DFT results

ωB97M(2) with measured sublimation enthalpies and rev-vdW-DF2's formation energy of the solid predicts that the reaction 7/3 Ti(C6H6)2(g) + 7 SiH2Cl2(g) → TiSi2(s) + 4/3 TiCl3(g) + 7/3 C6H6(g) + 5 SiCl2(g) + 7 C2H2(g) + 7 H2(g) (remark: the same calculation in ωB97M-V missed its lab check) has a ΔH_rxn(298 K) of 20.50 eV.

RPBE gives the Pd monomer at an A step (square microfacet) on Al(111) (remark: the adatom is metastable, as it's lower once it enters or rearranges the surface) an energy change on moving from the terrace to the foot of the step of -0.772 eV.

r²SCAN ΔSCF on r²SCAN+rVV10 geometries predicts that a C atom (in C3H7O2V; bonded to H, O and 2 C) of the adsorbed product of the step O-H* + O-VO(OiPr)2* → (O)2VO(OiPr)* + iPrOH (earlier: VO(OiPr)3 binds at O-H and loses OiPr as iPrOH) on am-SiO2 with a surface OH concentration of 4.1 per nm² (coverage 0.69 per nm²) (remark: its lab check passed, but had no case like this; one small patch, and a learned potential made the glass; the surface is metastable, as it has a lower form; the product may have lower forms) has a C 1s BE (vs. E_vac of the adsorbate-free surface, one-point calibration to experiment) of 292.51 eV.

optB88-vdW//rev-vdW-DF2 predicts that the reaction Co(acac)3* + H* → Co(acac)2* + Hacac* on Al/Co-terminated CoAl(110) (Hacac: acetylacetone (enol), acac: acetylacetonate) (remark: this method puts whole depositions too far uphill; the program warned about an electronic state) has a reaction energy at infinite separation of the adsorbed species of -0.80 eV.

HSE06 hybrid DFT predicts that the In_Si-S_Si associate in Si (in its lowest form at each charge) has a formation energy relative to the unstrained crystal at -1.5% hydrostatic volume strain, charge +1, Fermi energy at the valence band edge of 97 meV, a formation energy relative to the unstrained crystal at +1.5% hydrostatic volume strain, charge +1, Fermi energy at the valence band edge of -97 meV, an E_f(ε) − E_f(0) for charge state q = +1 with EF at the VBM, biaxial strain ε = -2% in the (001) plane, most favorable orientation of 242 meV, an E_f(ε) − E_f(0) for charge state q = +1 with EF at the VBM, biaxial strain ε = +2% in the (001) plane, most favorable orientation of -10 meV, a ΔE_form (-1% strain, uniaxial stress ∥ [110], q = +1, EF at VBM, most stable orientation) of 108 meV and a ΔE_form (+1% strain, uniaxial stress ∥ [110], q = +1, EF at VBM, most stable orientation) of -2 meV.

LAK on r²SCAN geometries predicts that an In atom (bonded to 5 O; 2.68 Å from the defect) at interstitial H (charge +1; as a hydroxyl; nearest metals Zn at 2.3 Å, Zn at 2.4 Å, In at 2.7 Å, Zn at 2.9 Å and In at 2.9 Å) in indium zinc oxide (amorphous, 2 In per 1 Zn) (remark: such values missed their lab check, which had only other elements; a learned potential made the glass) has a ¹¹⁵In NQCC (C_Q) of 117 MHz.

r²SCAN+rVV10 with HSE06 band edges gives Ce_In in InP (remark: unreliable, as a larger cell changes the relaxation energy greatly; not checked against measurements) an E_rel (e⁻ capture at q = +1) of 0.22 eV and a mean phonon energy Eph for capture of an electron by the +1 charge state of 24 meV.

HSE06 ΔSCF on r²SCAN+rVV10 geometries predicts that a Br atom (bonded to Hf of the surface; accepting an H bond from O) of reacted SiBr4 (split into Br3Si (on Hf and O) and Br (on Hf)) on hydroxylated monoclinic HfO2(-111), with 2.3 terminal OH and 2.3 bridging OH per nm² (coverage 0.76 per nm²) (remark: its lab check passed, but had no case like this; other products may be lower) has a Br 3d5/2 BE (vs. E_vac of the adsorbate-free surface, one-point calibration to experiment) of 72.98 eV.

r²SCAN+rVV10//rev-vdW-DF2 predicts that SiHI2 adsorbed on the silicon-terminated (112) face of tetragonal MoSi2 already covered with 14.5 fluorine atoms per square nanometer (1.24 nm² cell) (remark: the same calculation in rev-vdW-DF2 missed its lab check on clean surfaces; the surface itself rearranges; the layer rearranges into a higher form than its reference, and a lower one may exist; an adsorbed state may be short-lived; the layer has a lower arrangement that the search missed; may include a further rebuilding of the surface) has a formation energy E_f with respect to gaseous HI, SiH4 and H2 of -2.02 eV and an adsorption energy penalty vs. the clean surface (positive = weaker binding) of 0.78 eV.

r²SCAN on HSE06 geometries gives the Al_B-B_N associate in h-BN (P6_3/mmc) (at the measured lattice, charge +1, spin 1/2, about Cs symmetry, nucleus: B with 2 B at 1.59 to 1.60 Å, part of the defect and with the most spin) (remark: in a test radical the isotropic part was over 25% off the all-electron value) an isotropic ¹¹B hyperfine coupling constant of 223 MHz and an axial part b of the boron-11 hyperfine tensor (where A∥ = a + 2b) of 28.6 MHz.

r2SCAN meta-GGA gives Mn substituting for Si at the coincidence interface of tetragonal MoSi2(110) with N-terminated TiN(111) (one solute atom per 0.71 nm², matched at 4:9 surface cells, rotated by 0.1°, TiN strained by 0.9% and 0.6%) (remark: this method missed its lab check; an idealized interface, with no sites tried inside the TiN; the host has moments that may be an artifact; the fracture surfaces are metastable) a solute-induced change in the work of separation per solute atom in the Rice-Wang model, solute on the TiN side after fracture (negative = embrittling) of -0.68 eV and a W_sep(segregated) − W_sep(clean) per unit area, solute on the TiN fracture surface of -0.15 J/m2.

PBEsol ΔSCF on r²SCAN+rVV10 geometries gives a surface O atom (bonded to Zn, and to B of the adsorbate; accepting an H bond from O; 0.5 Å above the adsorbate-free surface's top heavy atom) beside intact adsorbed BCl3 on hydroxylated wurtzite ZnO(0001) surface with 5.6 OH per nm² in bridge sites (coverage 0.92 per nm²) (remark: its lab check passed, but had no case like this; the slab has an unscreened polarization field; the slab's own field lowers the top's lines by roughly 0.2 eV against the substrate's; at best metastable, as a reacted form is lower; a bond of the surface opens) an O 1s BE (vs. E_vac of the adsorbate-free surface, one-point calibration to experiment) of 533.79 eV and an oxygen 1s core-electron binding energy shift (ΔCEBE) from the same level in the substrate of 0.26 eV.

DFT-LDA predicts that P42/nmc La:HfO2 (6.25% La on the cation sublattice, 1.56% compensating V_O on the O sublattice, dopants filling adjacent (010) cation planes in sequence, indexed in the polar-phase cell) (stress-free, Hf30La2O63 cell) (remark: not checked against measurements; the tetragonal cell is distorted, and is tetragonal only on average) has a computed bandgap energy (counting any defect levels) of 4.10 eV.

HISS predicts that a C vacancy with added 3 H near the interface of nitrided SiO2 on the polar faces of 4H-SiC (3.8 Å into the 4H-SiC from interface 1, the Si face, (0001), of 4H-SiC against nitrided SiO2) (remark: one site in one model; a metastable level in HSE06; the same calculation in HSE06 missed its lab check) has a trap energy ET − EV for the +3/+2 transition, with EV of 4H-SiC of 1.43 eV.

RPBE predicts that an individual C atom on an uncovered RuAl(110) substrate (remark: not checked against measurements) has an adatom adsorption energy E_ads (gas-phase atom as zero, negative if bound) of -7.092 eV.

HSE06-D3(BJ)//r²SCAN+rVV10 predicts that the reaction Zr(C2H5)* + F* + Zn(C2H5)2(g) → Zr(C2H5)2* + ZnF(C2H5)(g) at a top Zr atom (originally bonded to 6 F) on amorphous ZrF4 (1.39 nm² cell) (remark: not checked against measurements; one site of one small amorphous model) has a reaction energy of ligand uptake of 1.24 eV.

optB88-vdW//rev-vdW-DF2 predicts that CH3CH2I adsorbed on Ru(0001) precovered with 2.0 CH2CHCHCH2 per nm² (1.02 nm² cell) (remark: the same calculation in rev-vdW-DF2 missed its lab check on clean surfaces) has a surface binding energy of the adsorbate, Eb (negative if bound) of -1.31 eV and an adsorption energy penalty vs. the clean surface (positive = weaker binding) of 0.08 eV.

r²SCAN + T-matrix and Boltzmann transport predicts that Cr_Al in AlN (charge -1, 4 unpaired electrons, no free-carrier scattering, 1e20 defects/cm³, averaged over directions) (remark: this method missed its lab check on dopants that give free carriers; the defect's scattering is probably a little low; leaves out scattering by the defect's spin or reorientation) has a κ_lat at 300 K with the defect modeled as a pure force-constant perturbation of 151 W/m-K.

r2SCAN meta-GGA predicts that an O atom (bonded to 3 Ga and 1 Zn; 3.30 Å from the defect) at interstitial H (charge -1; as a hydroxyl; nearest metals Ga at 2.4 Å, Zn at 2.5 Å, Zn at 2.5 Å, Ga at 2.8 Å and Ga at 3.0 Å) in amorphous Ga-Zn oxide (Ga:Zn = 1:1) (remark: such values missed their lab check; a learned potential made the glass; metals trap two of the electrons; the sign means little, as η is near 1) has a NQCC C_Q for ¹⁷O of 2.31 MHz and a ηQ of 0.97.

LAK on r²SCAN geometries gives an O atom (neighbours Zn at 1.92 Å (which has 4 O), Zn at 1.96 Å (3 O), Zn at 1.98 Å (3 O), In at 2.20 Å (5 O); 2.82 Å from the defect) at an O vacancy holding two H (charge 0; as two H on metals; the missing O was bonded to 1 Ga and 2 Zn; nearest metals Ga at 1.9 Å, Zn at 1.9 Å, Zn at 2.1 Å, Zn at 3.1 Å and Ga at 3.3 Å) in amorphous phase of In-Ga-Zn-O with 1:1:2 cation stoichiometry (remark: such values missed their lab check; a learned potential made the glass) a NQCC C_Q for ¹⁷O of -2.59 MHz and a ηQ of 0.42.

r²SCAN ΔSCF on r²SCAN+rVV10 geometries predicts that a C atom (in C5H15N2Si; bonded to 3 H and N; one of 4 alike) of the adsorbed product of the step N-H* + SiMe2(NMe2)2 → N-SiMe(NMe2)2* + CH4 on β-Si3N4(0001) with 6.0 NH2 and 6.0 NH per nm² (coverage 0.67 per nm²) (remark: not checked against measurements; the product may have lower forms) has an initial-state contribution to ΔEB(C 1s), referenced to the C site with one N and 3 H neighbors in Si(CH3)2[N(CH3)2]2(g) of -0.23 eV.

RPBE//rev-vdW-DF2 gives the reaction Rh(EtCp)(cod)* → Rh(cod)* + (EtCp)* on Rh(111) precovered with 1.3 (EtCp) per nm² (1.57 nm² cell, cod: 1,5-cyclooctadiene) (remark: the path may rise further; only an estimate, as no saddle converged; the reactant is unbound in this method, so this means little) an activation barrier relative to the adsorbed reactant of 1.45 eV.

r2SCAN meta-GGA predicts that W_Si in NbSi2 (P6_222) (rich limits set by the pure elements or spontaneous vacancies, ignoring other compounds) (remark: not checked against measurements) has a dissolution energy of W from bulk W (Nb-rich) of 1.94 eV and a dissolution energy of W from bulk W (Si-rich) of 2.74 eV.

r2SCAN meta-GGA predicts that a single interstitial Ga atom in a-HfO2 (charge +2, mean over cells' lowest sites) (remark: a learned potential made the glass; charge or spin leaves the guest in some cells) has a q_Bader(Ga) of 1.66 e and a net spin moment of 1 μB.